Calculated properties

Within optB88-vdW, monoclinic Tl$_{2}$In$_{3}$Cl$_{2}$Br$_{3}$ (Cm, no. 8) (remark: doubtful) is found to have an average electron effective mass of 0.31 mₑ.
orthorhombic LiAsCO (Cmcm, no. 63) was studied in r2SCAN+D3(BJ), where its average electron effective mass equals 0.84 mₑ.
Within DFT (PBEsol), monoclinic SiPtO$_{4}$ (P2/m, no. 10) is found to have an average electron effective mass of 1.04 mₑ.
triclinic PN$_{2}$F$_{5}$ (P1, no. 1) was studied in rVV10, where its average electron effective mass equals 2.14 mₑ.
rhombohedral Pb$_{4}$GeSe$_{3}$Te$_{2}$ (R3m, no. 160) was studied in optB88-vdW, where its average electron effective mass equals 0.15 mₑ.
Within DFT (r2SCAN), trigonal Ba$_{3}$HfSn$_{2}$O$_{9}$ (barium hafnium tin oxide) (P$\bar{3}$m1, no. 164) is found to have an average electron effective mass of 0.31 mₑ.
tetragonal Sr$_{2}$AlO$_{3}$H (I4mm, no. 107) was studied in AM05, where its average electron effective mass equals 1.53 mₑ.
Within hybrid DFT (HSE06), Hf2ZrSnS8 (C2/m) (remark: doubtful) is found to have an average electron effective mass of 0.26 mₑ.
hexagonal Ba$_{2}$SrBr$_{6}$ (barium strontium bromide) (P$\bar{6}$2m, no. 189) was studied in LAK, where its average electron effective mass equals 0.55 mₑ.
orthorhombic Pb$_{2}$CdS$_{3}$ (lead cadmium sulfide) (Immm, no. 71) was studied in mBEEF (remark: doubtful), where its average electron effective mass equals 0.27 mₑ.
Within DFT (r2SCAN), monoclinic Na$_{2}$HfZr$_{3}$N$_{6}$ (sodium hafnium zirconium nitride) (Cm, no. 8) (remark: doubtful) is found to have an average electron effective mass of 0.73 mₑ.
Within DFT (PBEsol), orthorhombic MgSbAs (Pna2$_{1}$, no. 33) is found to have an average electron effective mass of 0.43 mₑ.
Within TASK, monoclinic LiScI$_{4}$ (lithium scandium iodide) (P2/m, no. 10) (remark: doubtful) is found to have an average electron effective mass of 1.27 mₑ.
Within DFT (r2SCAN), rhombohedral NaBiSeTe (R3m, no. 160) is found to have an average electron effective mass of 0.18 mₑ.
Within OFR2, MgZn4S4Te (P1) is found to have an average electron effective mass of 0.18 mₑ.
monoclinic LiCuGa$_{2}$Se$_{3}$S (Cm, no. 8) was studied in DFT (PBEsol), where its average electron effective mass equals 0.13 mₑ.